r2SCAN+rVV10 gives wurtzite Al₀.₇₅Sc₀.₂₅N with zirconium substituted on 6.25% of cation sites and a compensating cation-vacancy concentration of 2.08% of cation sites (biaxially strained (+2%) (0001) film, single Al₃₂Sc₁₂Zr₃N₄₈ SQS, coherent polarization reversal through the layered hexagonal phase) a volume per cation site (TS) of 21.32 Å^3, an axial ratio c/a of the saddle-point configuration of 1.320 and a theoretical band gap (at the transition state) of 1.93 eV.
optB88-vdW//rev-vdW-DF2 predicts that the reaction Ir(MeCp)(chd)* + O* → Ir(cyclo[CH2CHCHCHCHCH])(MeCp)* + OH* on Ir(100) (chd: 1,3-cyclohexadiene) (remark: this method puts whole depositions too far uphill; an adsorbate's ring lies on the surface, and has nearly left its metal; a bond is so stretched that an adsorbate may be little more than its pieces) has a reaction energy with each species adsorbed separately of -1.11 eV.
r2SCAN gives substitutional silver on the rhodium site (AgRh) in rhodium aluminide (Pm3̄m, cubic) (element-rich limits at μi = μi(pure element) or where a vacancy formation energy reaches zero, other compounds neglected) (remark: not checked against measurements) a solution energy of Ag under Rh-rich conditions, relative to bulk Ag of 2.79 eV and a solution energy of Ag under Al-rich conditions, relative to bulk Ag of 1.01 eV.
r2SCAN+rVV10 with HSE06 band edges predicts that Nb on Zn's site in MgZnSe2 (P-4m2) (an ordered alloy) (remark: less sure for a partly filled d or f shell; a charge may not be stable; an unsure finite-size correction; the host's gap may be too narrow) has a (3+/2+) defect level above the top of the valence band of 0.22 eV and a (3+/2+) defect level below the bottom of the conduction band of 2.72 eV.
r2SCAN+rVV10 gives the etch step *GaCl + HCl(g) → *GaCl-Cl + H (on 1 As), where Cl is shared with Ga (HCl splitting its H-Cl bond; once the site has reacted with 1 HCl) on bare GaAs(110) (1.35 nm² cell) (remark: the molecule first splits at other atoms; the saddle covers only a later part of the step; charges from the smooth valence density) a Bader charge QB (reacting Ga, TS) of 1.10 e, a Bader charge QB (reacting As, TS) of -0.23 e, a Bader charge QB (reacting Cl, TS) of -0.65 e and a Bader charge QB (reacting H, TS) of -0.18 e.
RPBE on r2SCAN geometries gives Sn on B's site in HfB2 (P6/mmm) (remark: not checked against measurements; may not be converged with the cell's size) a dissolution energy of Sn with elemental bulk Sn and B as reference states of 7.95 eV.
r2SCAN predicts that substitutional potassium on the gallium site (KGa) in Ga₃AlP₄ (P4̄3m, cubic) (atomically ordered alloy) has a nearest-neighbour distance dNN of K (neighbour: P), charge 0 of 2.77 angstrom, an off-center distance of the K dopant, charge state 0 of 0.71 angstrom, a nearest-neighbour distance dNN of K (neighbour: P), charge -1 of 2.75 angstrom, an off-center distance of the K dopant, charge state -1 of 0.81 angstrom, a nearest-neighbour distance dNN of K (neighbour: P), charge -2 of 2.81 angstrom and an off-center distance of the K dopant, charge state -2 of 0.68 angstrom.
r2SCAN ΔSCF on r2SCAN+rVV10 geometries predicts that a C atom (in C4F3; bonded to F and C, and to Al of the surface) of reacted hexafluorobutadiene (split into 3 × F (on Al) and C4F3 (on Al and N)) on bare AlN (101̄0) substrate (θ = 1.08 nm⁻²) (remark: not checked against measurements; other products may be lower) has a C 1s CLS vs. the C site with 2 F and one C as bonded neighbors in gas-phase C₄F₆ of -5.84 eV, an initial-state C 1s binding energy shift with respect to C bound to 2 F and another C in gaseous C₄F₆ of -3.86 eV and a core-hole screening contribution to the C 1s binding energy shift with respect to C bound to 2 F and another C in gaseous C₄F₆ of -1.98 eV.
optB88-vdW on rev-vdW-DF2 geometries gives an ordered monolayer of the silanetriol C11H27NO3Si (O-H* + R-Si(OH)3 → O-Si(OH)2R* + H2O, R = 11-aminoundecyl) on β-Si₃N₄(0001) substrate with 6.0 OH sites/nm² and 6.0 NH sites/nm² (grafting density 2 molecules/nm², 1 per simulation cell) (remark: not checked against measurements; the silanes aren't cross-linked; the uncoated surface has a lower, rebuilt form) a ΔE_rxn per molecule (vs uncoated surface + gas, negative if favourable) of -2.05 eV.
harmonic transition-state theory on RPBE//rev-vdW-DF2 gives SiH₃Cl* → SiH₂Cl* + H* on Ni/Si-terminated NiSi(111) with 8.6 preadsorbed CO per nm² (periodic surface cell of 1.16 square nanometres) (remark: the surface itself rearranges; the reactant is unbound in this method, so this means little) a log10 of the forward rate coefficient in s⁻¹ at 200 °C of -2.6, a log10 of the forward rate coefficient in s⁻¹ at 300 °C of -0.2 and a log10 of the forward rate coefficient in s⁻¹ at 400 °C of 1.5.
HSE06 gives a pair made of substitutional magnesium on the hafnium site and substitutional tungsten on the hafnium site (MgHf–WHf) in HZO (Pc, monoclinic) (polar orthorhombic phase, Hf and Zr in alternate (001) planes, charge +1, spin 1/2, about C1 symmetry, nucleus: O with 2 Hf at 2.02 to 2.20 Å and 1 Zr at 2.16 Å, 2.64 Å from the atom with the most spin) an integrated p spin density inside the atomic PAW sphere of 0.048 electrons.
r2SCAN predicts that a pair made of substitutional indium on the hafnium site and substitutional indium on the hafnium site (InHf–InHf) in baddeleyite-type hafnium oxide (charge 0, atom: In with 6 O at 2.08 to 2.31 Å, part of the defect) has a ground-state Bader charge of In of 1.97 e.
PBEsol (partly with r2SCAN force constants) + T-matrix and Boltzmann transport predicts that substitutional vanadium on the aluminum site in alpha-alumina (R3̄c, rhombohedral) (defects of charge +2, no scattering by free electrons or holes, mean over crystal directions) (remark: the same calculation in r2SCAN missed its lab check on dopants that give free carriers; the defect's scattering is probably a little low) has a defect concentration for a 10% reduction in lattice thermal conductivity at room temperature of 4.6e+19 cm⁻³ and a defect concentration for a 50% reduction in lattice thermal conductivity at room temperature of 8.7e+20 cm⁻³.
optB88-vdW//rev-vdW-DF2 predicts that C₂H₅-precovered Ru(0001) (5.9 C₂H₅ per nm²) with adsorbed NH₂NH (periodic surface cell of 1.02 square nanometres) (remark: the same calculation in rev-vdW-DF2 missed its lab check on clean surfaces) has a formation energy referenced to gas-phase NH₃ and H₂ of 0.97 eV and an adsorption energy difference from the bare surface (positive if weaker) of 0.90 eV.
r2SCAN+rVV10 gives Mo/Ag(111) (single adatom, 1.5% biaxial compression) (remark: not checked against measurements) a lowest hopping diffusion barrier of 0.030 eV.
HSE06 + one-dimensional multiphonon theory gives a pair made of substitutional nitrogen on the oxygen site and a missing gallium atom (NO–VGa) in monoclinic gallium oxide (Ga site with 4 O neighbours at a mean 1.84 Å and O site with 3 Ga neighbours at a mean 1.91 Å, magnetic moment 1 μ_B at q = +3 and 0 μ_B at q = +2, metastable configuration at q = +2) (remark: one charge is never the lowest (negative U); the same atoms are lower as another defect; it has rearranged away from the named sites; near or past the s-wave limit, so it only shows fast capture; such values missed their lab check badly, and real capture can be far faster) a σn(T = 300 K) for direct multiphonon capture of an electron at a defect of charge +3 of 8.6e-13 cm², a σn(T = 150 K) for direct multiphonon capture of an electron at a defect of charge +3 of 1.5e-12 cm², a σn(T = 450 K) for direct multiphonon capture of an electron at a defect of charge +3 of 6.3e-13 cm², an electron trapping coefficient at room temperature via direct multiphonon emission, trap charge state +3 prior to capture of 1.9e-05 cm³/s and an Ea of the electron capture cross section around 300 K, defect initially in charge state +3 of -0.02 eV.
r2SCAN on HSE06 geometries predicts that Re on Ga's site in InGaZnO4 (P2/m) (Ga and Zn ordered in rows, charge +2, spin 1, about Cs symmetry, nucleus: Zn with 4 O at 1.93 to 2.07 Å, 3.29 Å from the atom with the most spin, mean of 2 alike) has an eQV_zz/h (⁶⁷Zn) of 14.4 MHz and an integrated spin magnetization in the atom's Voronoi volume of 0.006 electrons.
r2SCAN predicts that a pair made of substitutional magnesium on the silicon site and a hydrogen interstitial (Mg_Si–Hᵢ) in 4H-silicon carbide (Si(k) site, total magnetization 1 μ_B (q = 0) and 0 μ_B (q = -1)) (remark: such energies were too low in their lab check) has an Eem for electron capture at q = 0 (vertical, if radiative) of 1.95 eV, a Franck-Condon photoionization energy for electron release from charge -1 of 2.36 eV, a classical (Franck-Condon) emission energy for radiative hole capture at charge -1 of 0.25 eV and an E_opt (vertical), hole photoionization to the valence band from charge 0 of 0.65 eV.
r2SCAN+rVV10 gives the band of the wag of AsH2 bonded to Ge (mixed with the bend of GeH bonded to Ge and two Si; rock of AsH2 bonded to Ge; one mode per cell) at the reacting site after the step AsH3(g) → AsH2* + H* (at two bonded surface atoms (bare Ge and bare Ge)) on otherwise hydrogen-covered silicon (110) face (slab model with a cell area of 1.3 nm²) (remark: the product may have lower forms) a harmonic frequency of 568 cm^-1 and a harmonic band position after H → D exchange of 407 cm^-1.
r2SCAN predicts that an In atom (bonded to 5 O; to 4 O without the defect; 2.71 Å from the defect) at an O vacancy holding two H (charge +2; as one H on metal and a hydroxyl; the missing O was bonded to 2 In and 2 Ga; nearest metals Ga at 1.8 Å, In at 2.4 Å, Ga at 2.4 Å, In at 2.4 Å and Ga at 3.4 Å) in a-In-Ga-O (cation ratio In:Ga = 3:1) (remark: such values missed their lab check, which had only other elements; a learned potential made the glass) has an indium-115 quadrupolar coupling C_Q of -381 MHz and an asymmetry ηQ of the quadrupole coupling tensor of 0.65.
harmonic transition-state theory on RPBE//rev-vdW-DF2 gives chlorine loss from adsorbed SiCl₃I (SiCl₃I* → SiCl₂I* + Cl*) on the Si/Ti-terminated C54-TiSi₂(131) slab with bulk axes a < b < c (remark: an adsorbate has partly split; it probably has a faster way to split; further bonds break past the saddle) a log10 of the forward rate coefficient in s⁻¹ at 200 °C of 11.0, a log10 of the forward rate coefficient in s⁻¹ at 300 °C of 11.3 and a log10 of the forward rate coefficient in s⁻¹ at 400 °C of 11.4.
HSE06 on r2SCAN geometries gives an In atom (bonded to 5 O at 2.09 to 2.31 Å) in a-In-Zn-O (cation ratio In:Zn = 2:1) (quenched structure 8, no defects) (remark: such values missed their lab check, which had only other elements; a learned potential made the glass) an indium-115 quadrupolar coupling C_Q of 226 MHz.
ωB97X-D3(BJ) gives the gas-phase abstraction Ru(acac)2(CO)2 + OH → Ru(CH3C(O)CHC(CH2)O)(acac)(CO)2 + H2O (acac: acetylacetonate) an entropy change of the reaction at 298 K and 1 bar of 7.3 J/(mol K) and a ZPE contribution to the enthalpy of reaction of -1.4 kJ mol⁻¹.
ωB97M-V/C-PCM//B3LYP-D4 predicts that the aqueous cleavage of the Si-N bond of Si(NHSiH3)2(OH)-NHSiH3 (a cluster model of silicon nitride) by acetic acid (3 further explicit waters, etchant at 1 mol/L, associative path) (remark: this method missed its lab check; ωB97M-V's Si-N barriers are far below those from measured etch rates) has an effective activation Gibbs energy at 25 °C (maximum rise above the lowest preceding minimum, reactants included) of 65.4 kJ mol⁻¹ and a log10 of the reaction rate per bond in 1/s from the Eyring equation at 25 °C with 1 M etchant of 1.3.
rev-vdW-DF2 gives the band of the O-H stretch of OH bonded to Hf and Si (one mode per cell) at the reacting site after the step O-Hf(NEtMe)(OH)2* + H2O → O-Hf(OH)3* + HNEtMe (earlier: Hf(NEtMe)4 binds at O-H and loses NEtMe as HNEtMe, then H2O replaces the grafted group's NEtMe with OH, releasing HNEtMe (twice)) on α-cristobalite SiO2(101) with 4.9 single silanols per nm² (1.6 nm² cell) (remark: such values missed their lab check in r2SCAN+rVV10; the product may have lower forms) a harmonic frequency of 3574 cm^-1.
r2SCAN-D4/SMD//B3LYP-D4 with 12 explicit outer waters gives ligand substitution in water ([Ag(C₂H₇NO)(H₂O)]⁺ + C₂H₇NO ⇄ [Ag(C₂H₇NO)₂]⁺ + H₂O) (ligand, in any protonation state: ethanolamine) (remark: the same calculation in ωB97M-V/SMD missed its lab check; the method's mean absolute error on like measurements is 2.9 log units) a log K for binding at 25 °C of 3.0.
HSE06 gives a pair made of substitutional fluorine on the oxygen site and substitutional nitrogen on the oxygen site (FO–NO) in argutite (germanium dioxide) (charge +1, spin 1/2, about C2v symmetry, nucleus: O with 3 Ge at 1.89 to 1.90 Å, 2.65 Å from the atom with the most spin, mean of 4 alike) an integrated p spin density inside the atomic PAW sphere of 0.016 electrons.
optB88-vdW//rev-vdW-DF2 predicts that the reaction Rh(EtCp)* + O* → Rh(cyclo[C(CHCH3)CHCHCHCH])* + OH* on Rh(100) (remark: the same calculation in rev-vdW-DF2 missed its lab check; the barrier may be too low, as DFT didn't follow the whole path) has an activation energy relative to the separately adsorbed reactants of 0.95 eV.
r2SCAN+rVV10 on rescaled rev-vdW-DF2 geometries predicts that F in-diffusion at γ-TiAl(110) with Al termination (indices of the four-atom cell, the most weakly bound atom of an adsorbed layer of 4.4 F atoms/nm² (3 per cell), with the others left on the surface, from its most stable site on the surface to that up to 2.15 Å deep) (remark: not checked against measurements; the slab may have a lower magnetic state; the saddle leads to a state with another adatom moved) has an effective barrier for the overall process, ZPE not included of 2.57 eV.
r2SCAN predicts that a phosphorus interstitial (Pᵢ) in titanium monosilicide (Pnma, orthorhombic) (PH₃ and H₂ partial pressures of 1 bar each, compound formation neglected) (remark: not checked against measurements) has a log10 of the phosphorus solubility (atoms per host atom) at 100 °C of -40.1, a log10 of the phosphorus solubility (atoms per host atom) at 400 °C of -22.0 and a log10 of the phosphorus solubility (atoms per host atom) at 800 °C of -13.5.
RPBE//rev-vdW-DF2 gives the reaction Mo(CH3C(CH2)(CH3)N)((CH3)3CN)(N(CH3)2)2* → Mo((CH3)3CN)(N(CH3)2)2* + CH3C(CH2)(CH3)N* on Mo/Si-terminated tetragonal MoSi2(110) (remark: this method puts whole depositions too far uphill) a reaction energy with each species adsorbed separately of -1.69 eV.
PBEsol on HSE06 geometries gives a Ga dangling bond (backed by three N) (charge +1; 1.1 Å into the GaN from the interface at the Ga face (0001) of GaN; nearest its centre are Ga at 0.0 Å, N at 1.9 Å and N at 1.9 Å) in a stack of SiO2 on the polar faces of GaN (remark: atoms' shifts narrowly missed their lab check; one small model of the interface) a defect-induced Ga 2p core-level binding-energy shift without final-state effects, for an individual atom 3.1 Å from the defect centre of 0.56 eV, a defect-induced initial-state Ga 2p binding-energy shift averaged over 4 atoms 3.2 Å from the defect center (lower-valued of 2 site types at that distance) of 0.49 eV, an initial-state Ga 2p core-level shift (CLS) in binding energy due to the defect for a single atom at 3.2 Å from its centre (higher in value of 2 inequivalent sites there) of 0.54 eV, a defect-induced O 1s core-level binding-energy shift without final-state effects, for an individual atom 3.4 Å from the defect centre of 0.56 eV, a defect-induced O 1s core-level binding-energy shift without final-state effects, for an individual atom 3.5 Å from the defect centre of 0.50 eV and a defect-induced N 1s core-level binding-energy shift without final-state effects, for an individual atom 3.6 Å from the defect centre of 0.40 eV.